Formula, Symmetry, Functional, Result
Li2BeSi, R-3m, DFT (PBEsol), ρ_calc 1.57 g/cm^3; total DOS at the Fermi energy 0.11 per eV per atom
SbPSO7, P1, r2SCAN+rVV10, ρ_calc 3.56 g/cm^3; cohesive energy (E_coh) 4.67 eV per atom
ZrGa2, Fd-3m, r2SCAN meta-GGA, ρ_calc 7.52 g/cm^3; cohesive energy (E_coh) 4.34 eV per atom; total DOS at the Fermi energy 0.13 per eV per atom
Hg2SeS, P-4m2, r2SCAN+rVV10, ρ_calc 7.80 g/cm^3; energy above the lowest-energy combination of other phases 38 meV atom⁻¹; cohesive energy (E_coh) 2.03 eV per atom; total DOS at the Fermi energy 0.01 per eV per atom